B2GP-PLYP-D3(BJ)//ωB97X-D3(BJ) gives the electron-impact fragmentation of Pt(PF3)4 gas into the positive ion Pt(PF3)3⁺ and the negative ion PF3⁻ (remark: not checked against measurements) a thermochemical threshold energy at 0 K of 10.22 eV.
DD-r2SCAN gives the Rh interstitial in m-hafnium oxide (total magnetic moment 0 μB for q = +3 and 1 μB for q = +2) (remark: a lower electronic state was found; such values missed their lab check) a relaxation energy (charge +3, from the geometry of charge +2) of 1.70 eV, a Huang Rhys factor (charge +3, from the geometry of charge +2) of 44, an effective phonon energy (charge +3, along the +3/+2 configuration coordinate) of 35 meV, a relaxation energy (charge +2, from the geometry of charge +3) of 2.29 eV, a Huang Rhys factor (charge +2, from the geometry of charge +3) of 59 and an effective phonon energy (charge +2, along the +3/+2 configuration coordinate) of 36 meV.
r2SCAN+rVV10//rev-vdW-DF2 gives the reaction Sc(MeCp)* + H* → Sc* + MeCpH* on Al/Sc-terminated Al3Sc(111) (MeCpH: 1-methylcyclopentadiene) (remark: the same calculation in rev-vdW-DF2 missed its lab check; only an estimate, as no saddle converged) an activation barrier from the separately adsorbed reactants of 2.94 eV.
r2SCAN+rVV10 gives a single Ta adatom on bare AlN(10-10) (remark: this method missed its lab check on barriers; assumes that the spin changes freely along the path) a hopping diffusion barrier in the easiest direction of 0.705 eV and a hopping diffusion barrier in the second easiest direction of 2.976 eV.
r2SCAN-D4/SMD//B3LYP-D4 predicts that Si–O bond cleavage by aqueous OH⁻ in the low-k organosilicate cluster model Si(CH3)(OH)2-OSi(OH)3 (1 M etchant, 3 more waters treated explicitly, associative channel) (remark: this method missed its lab check) has a Gibbs energy of the reactant complex relative to the separated reactants (25 °C) of -30.4 kJ/mol, a Gibbs energy of the first transition state relative to the separated reactants (Si-O forms and H transfer, 25 °C) of 27.4 kJ/mol, a Gibbs energy of the intermediate relative to the separated reactants (adduct, 25 °C) of 17.5 kJ/mol, a Gibbs energy of the second transition state relative to the separated reactants (Si-O breaks, 25 °C) of 32.5 kJ/mol and a Gibbs energy of the product complex relative to the separated reactants (25 °C) of -17.4 kJ/mol.
HSE06 on r2SCAN geometries predicts that an O atom (bonded to 2 Ga and 1 Zn; 3.36 Å from the defect) at interstitial H (charge -1; as H on metal; nearest metals Zn at 1.8 Å, In at 2.0 Å, Zn at 2.1 Å, Ga at 3.1 Å and Ga at 3.4 Å) in a-InGaZnO4 cooled at a rate of 3 × 10¹² K/s (remark: such values missed their lab check; a learned potential made the glass; usually not the lowest form at this charge; includes a lasting rearrangement of the glass) has a quadrupole coupling C_Q of ¹⁷O of 4.87 MHz.
rev-vdW-DF2 predicts that H2 on Cp-precovered Mo(110) (1.7 Cp/nm²) (1.75 nm² surface supercell) has a shortest bond from adsorbate H to surface Mo of 1.87 Å and a H-H bond length within the adsorbate of 0.91 Å.
HSE06 hybrid DFT gives an O vacancy near the interface of Al2O3 on 4H-SiC(0001) (2.9 Å into the amorphous Al2O3 from interface 1, the Si face, (0001), of 4H-SiC against Al2O3, at a site bonded to 3 Al) (remark: one site in one model) a net spin moment (charge state +1) of 1 μB, a shortest distance across the vacancy, Al-Al (charge state +1) of 3.04 Å and a largest Hirshfeld spin of one atom, on Al (charge state +1) of 0.34 μB.
DFT-LDA predicts that t-phase ZrO2 (space group P42/nmc) with 6.25 cation% Ce (lattice-matched to the polar phase's (001) plane under -1% biaxial strain, own minimum-energy orientation, cation disorder from a single Zr30Ce2O64 SQS) (remark: not checked against measurements) has a mean optical permittivity of 5.73.
r2SCAN + T-matrix and Boltzmann transport gives an Er-for-Ga substitution in zinc-blende gallium arsenide (neutral defects, 1 × 10²⁰ cm⁻³, 300 K, RTA) (remark: this method missed its lab check) a phonon frequency (below which 50% of the heat is carried) of 2.2 THz and a phonon mean free path (below which 50% of the heat is carried) of 84 nm.
r2SCAN+rVV10//rev-vdW-DF2 predicts that CH3CN adsorbed on the Cu(111) surface (remark: the same calculation in rev-vdW-DF2 missed its lab check on binding energies) has a harmonic free energy of adsorption at 10 Pa (200 °C) of 0.43 eV, a harmonic free energy of adsorption at 10 Pa (300 °C) of 0.64 eV and a harmonic free energy of adsorption at 10 Pa (400 °C) of 0.85 eV.
r2SCAN on r2SCAN+rVV10 geometries predicts that a surface W atom (bonded to 6 C; 2.8 Å below the surface's top heavy atom; one of 12 alike) of bare WC(0001), ending in W has a Bader charge of W (ground state) of 1.42 e and a Bader charge of W (with the core hole, counting its charge) of 0.90 e.